## AsGa2In4Sb5 in P3m1, no. 156
r2SCAN meta-GGA results
unit-cell parameter a: 4.471 angstrom
cell length c: 22.19 angstrom

## barium calcium fluoride (Ba4CaF10) in I4/m, no. 87, (100) slab, film thickness 9.5 Å
HSE06 hybrid DFT results
E_vac − E_VBM: 6.60 eV

## strontium iron boride (SrFeB) in P4/nmm, no. 129, point defect La_Sr, sublattice concentration 1/8
HSE06 hybrid DFT results
electronic density of states near the Fermi level (within about 0.4 eV): 0.359 states/eV per atom
spin polarization P close to the Fermi level: 6.25 %
total spin moment per cell: 11.42 μ_B
maximum local spin moment: 1.616 μ_B

## Al2SSi in I-42d, no. 122
PET-OMat-S (machine-learned potential) results
Voigt–Reuss–Hill shear modulus: 35.63 GPa
E_Hill: 90.31 GPa
elastic stiffness constant C11: 95.81 GPa
elastic stiffness constant C12: 51.96 GPa
elastic stiffness constant C13: 46.16 GPa
elastic stiffness constant C33: 102.5 GPa

## calcium indium oxide (CaIn5O8) in F-43m, no. 216, point defect Sn_In (4-fold site), sublattice concentration 1/20
TM results
remark: doubtful: it includes the strain energy of another functional's geometry
energy of substitution: 0.23 eV

## GeIn5S4 in I4/m, no. 87
BEEF-vdW results
electronic density of states near the Fermi level (within about 0.4 eV): 0.252 states/eV per atom

## hafnium vanadium carbide (HfV3C4) in R-3m, no. 166
MACE-MPA-0 (machine-learned potential) results
incompressibility: 310 GPa

## intermetallic CeAl, (110)-cut slab, with a thickness of about 9 Å
DFT (PBEsol) results
net spin moment: 0.44 μB per atom

## intermetallic ScAuAg in I4mm, no. 107, (110) slab, film thickness 12.4 Å
TM results
electronic density of states near the Fermi level (within about 0.2 eV): 0.542 states/eV per atom

## As2Sc7Te2 in Imm2, no. 44, neutral point defect V_As, 33-site supercell, all Δμ = 0 relative to the elemental phases
HSE06 hybrid DFT results
remark: doubtful: it includes the strain energy of another functional's geometry
E_f: 4.38 eV

## AgAl8Pd6PtSr4 in I-42m, no. 121
WC results
electronic density of states near the Fermi level (within about 0.4 eV): 0.500 states/eV per atom

## β1-AlCu3 in Fm-3m, no. 225, point defect Zr_Cu (next to 8 Cu), sublattice concentration 1/24
r2SCAN meta-GGA results
remark: doubtful
energy of substitution: 1.09 eV

## barium niobium oxide (BaNb7O9) in P4/mmm, no. 123, point defect Cl_O (site 1 of 4), sublattice concentration 1/18
HSE06 hybrid DFT results
electronic density of states near the Fermi level (within about 0.4 eV): 0.159 states/eV per atom

## intermetallic RuCoNi in Pmm2, no. 25, (010) slab, film thickness 12.5 Å
MACE-MPA-0 (machine-learned potential) results
specific surface energy: 2.54 J/m²

## intermetallic BaCa4Zn in P4/mmm, no. 123, (110) slab, film thickness 10.8 Å
r2SCAN+SOC results
calculated band gap: 0.00 eV

## AuCu3-type UPb3 in Pm-3m, neutral U vacancy, 32-atom cell, U-rich
DFT (PBEsol) results
remark: not the ground state
E_f: -0.41 eV